Compound  Space group  Case  Theory  Remark  Result
m-HfO2  -  scandium substituting for hafnium paired with a vacancy on the oxygen sublattice, oxygen site having 3 hafnium neighbours, mean distance 2.08 Å, excess of spin-up over spin-down worth 1 μB at charge +2 and 0 μB at charge +1  DD-r²SCAN  such values missed their lab check  energy of the effective phonon mode at charge +2, 1D configuration coordinate for the +2/+1 transition 29 meV; Franck–Condon shift d_FC in charge state +1, from the geometry of charge state +2 1.54 eV; S_HR in charge state +1, from the geometry of charge state +2 42; energy of the effective phonon mode at charge +1, 1D configuration coordinate for the +2/+1 transition 32 meV; spectral width of the emission at T = 0 K (e⁻ capture, initial q = +2) 0.59 eV
HfSiO4  #141  scandium substituting for hafnium, spin-polarized, total moment 1 μB at charge state 0 and 0 μB at charge state -1  HSE06 hybrid DFT  the same atoms are lower as another defect; such values missed their lab check  energy of the effective phonon mode at charge 0, 1D configuration coordinate for the 0/-1 transition 30 meV; Franck–Condon shift d_FC in charge state -1, from the geometry of charge state 0 1.44 eV; S_HR in charge state -1, from the geometry of charge state 0 35; energy of the effective phonon mode at charge -1, 1D configuration coordinate for the 0/-1 transition 36 meV; spectral width of the emission at T = 0 K (e⁻ capture, initial q = 0) 0.64 eV
rutile TiO2  #136  vacancy on the titanium sublattice, spin-polarized, total moment 1 μB at charge state -3 and 0 μB at charge state -4  HSE06 hybrid DFT  one charge is never the lowest (negative U); an unsure charge correction; depends on the cell's size; such values missed their lab check  energy of the effective phonon mode at charge -3, 1D configuration coordinate for the -3/-4 transition 31 meV; Franck–Condon shift d_FC in charge state -4, from the geometry of charge state -3 1.60 eV; S_HR in charge state -4, from the geometry of charge state -3 40; energy of the effective phonon mode at charge -4, 1D configuration coordinate for the -3/-4 transition 36 meV; spectral width of the emission at T = 0 K (e⁻ capture, initial q = -3) 0.60 eV
ordered Hf0.5Zr0.5O2  #7  lanthanum substituting for zirconium paired with a vacancy on the oxygen sublattice, O site, CN = 1 Hf + 2 Zr, ⟨d⟩ = 2.11 Å, M = 1 μB (q = +2) and 0 μB (q = +1)  r2SCAN meta-GGA  one charge would lose its carrier to a band; such values missed their lab check  energy of the effective phonon mode at charge +2, 1D configuration coordinate for the +2/+1 transition 24 meV; Franck–Condon shift d_FC in charge state +1, from the geometry of charge state +2 1.05 eV; S_HR in charge state +1, from the geometry of charge state +2 29; energy of the effective phonon mode at charge +1, 1D configuration coordinate for the +2/+1 transition 30 meV; spectral width of the emission at T = 0 K (e⁻ capture, initial q = +2) 0.55 eV
m-ZrO2  -  lanthanum substituting for zirconium, spin-polarized, total moment 1 μB at charge state 0 and 0 μB at charge state -1  r2SCAN meta-GGA  the same atoms are lower as another defect; such values missed their lab check  energy of the effective phonon mode at charge 0, 1D configuration coordinate for the 0/-1 transition 27 meV; Franck–Condon shift d_FC in charge state -1, from the geometry of charge state 0 1.21 eV; S_HR in charge state -1, from the geometry of charge state 0 30; energy of the effective phonon mode at charge -1, 1D configuration coordinate for the 0/-1 transition 34 meV; spectral width of the emission at T = 0 K (e⁻ capture, initial q = 0) 0.61 eV
hexagonal La2O3  -  copper substituting for lanthanum, spin-polarized, total moment 2 μB at charge state +2 and 1 μB at charge state +1  HSE06 hybrid DFT  it has rearranged away from the named sites; the same atoms are lower as another defect; such values missed their lab check  energy of the effective phonon mode at charge +2, 1D configuration coordinate for the +2/+1 transition 20 meV; Franck–Condon shift d_FC in charge state +1, from the geometry of charge state +2 1.13 eV; S_HR in charge state +1, from the geometry of charge state +2 40; energy of the effective phonon mode at charge +1, 1D configuration coordinate for the +2/+1 transition 23 meV; spectral width of the emission at T = 0 K (e⁻ capture, initial q = +2) 0.46 eV
α-quartz SiO2  P3221  Al on Si's site next to Zr on Si's site, net spin 2 μB at charge +1 and 1 μB at charge 0, in a metastable form at charge 0  r2SCAN meta-GGA  it has rearranged away from the named sites; the same atoms are lower as another defect; one vibration describes it poorly; one charge would lose its carrier to a band; such values missed their lab check  energy of the effective phonon mode at charge +1, 1D configuration coordinate for the +1/0 transition 30 meV; S_HR in charge state 0, from the geometry of charge state +1 78; energy of the effective phonon mode at charge 0, 1D configuration coordinate for the +1/0 transition 32 meV; spectral width of the emission at T = 0 K (e⁻ capture, initial q = +1) 0.50 eV
rhombohedral LaAlO3  R-3c  Ca on La's site, net spin 1 μB at charge 0 and 0 μB at charge -1  HSE06 hybrid DFT  such values missed their lab check  energy of the effective phonon mode at charge 0, 1D configuration coordinate for the 0/-1 transition 17 meV; Franck–Condon shift d_FC in charge state -1, from the geometry of charge state 0 1.12 eV; S_HR in charge state -1, from the geometry of charge state 0 38; energy of the effective phonon mode at charge -1, 1D configuration coordinate for the 0/-1 transition 24 meV; spectral width of the emission at T = 0 K (e⁻ capture, initial q = 0) 0.52 eV
wurtzite ZnO  -  indium substituting for zinc paired with a vacancy on the oxygen sublattice, spin-polarized, total moment 1 μB at charge state +2 and 0 μB at charge state +1  r2SCAN meta-GGA  one charge is never the lowest (negative U); the pair isn't bound at some charges; one charge would lose its carrier to a band; such values missed their lab check  energy of the effective phonon mode at charge +2, 1D configuration coordinate for the +2/+1 transition 13 meV; Franck–Condon shift d_FC in charge state +1, from the geometry of charge state +2 0.77 eV; S_HR in charge state +1, from the geometry of charge state +2 35; energy of the effective phonon mode at charge +1, 1D configuration coordinate for the +2/+1 transition 17 meV; spectral width of the emission at T = 0 K (e⁻ capture, initial q = +2) 0.35 eV
zinc-blende GaAs  #216  tellurium substituting for arsenic paired with a vacancy on the arsenic sublattice, spin-polarized, total moment 1 μB at charge state +1 and 0 μB at charge state 0  HISS  one charge is never the lowest (negative U); one vibration describes it poorly; such values missed their lab check  energy of the effective phonon mode at charge +1, 1D configuration coordinate for the +1/0 transition 10 meV; S_HR in charge state 0, from the geometry of charge state +1 49; energy of the effective phonon mode at charge 0, 1D configuration coordinate for the +1/0 transition 12 meV; spectral width of the emission at T = 0 K (e⁻ capture, initial q = +1) 0.10 eV